DFT results

| Crystal | Symmetry | Case | Theory | Result | observed |
|---|---|---|---|---|---|
| ScRh2Ni | P4/mmm | on the lattice of ScRh2Pt | PBEsol+SOC | density of states within about 0.2 eV of the Fermi level 1.270 states/eV per atom; largest spin moment on one atom 0.000 μB | - |
| GaOPS3 | P1 | - | r2SCAN+rVV10 | calculated smallest direct gap 3.403 eV | - |
| IrGaAl2 | Cmcm | - | GGA-PBEsol | density of states within about 0.2 eV of the Fermi level 0.264 states/eV per atom; shear modulus (Hill average) 73.83 GPa; Young's modulus (Hill average) 188.2 GPa; Poisson's ratio (Hill average) 0.275; longitudinal speed of sound in a polycrystal 5.240 km/s; transverse speed of sound in a polycrystal 2.921 km/s | - |
| wurtzite CdO | P6_3mc | - | HISS+SOC | calculated band gap 1.87 eV | CdO (Fm-3m): optical gap = 2.1 eV (mostly optical data, may exceed electronic gap) |